Computed values

amorphous InGaZnO4 of low density (5.24 g/cm³), Zn atom (bonded to 4 O; 3.60 Å from the defect) at an O vacancy holding one H (charge -1; as H on metal; the missing O was bonded to 2 Ga and 1 Zn; nearest metals Ga at 1.8 Å, Zn at 2.0 Å, Ga at 2.8 Å, Zn at 3.1 Å and Zn at 3.6 Å) | DFT-r2SCAN (remark: not checked against measurements; a learned potential made the glass; it may ionize in a larger cell; metals trap two of the electrons, and in HSE06 such forms are almost never as stable as charge +1; without the cell's charged background, about 0.2 eV higher per unit of positive charge; with the core hole its sign may differ) | Zn 1s BE shift (initial state only) vs. mean Zn BE of the defect-free film 0.08 eV | change in the atom's initial-state Zn 1s binding energy on introducing the defect 0.12 eV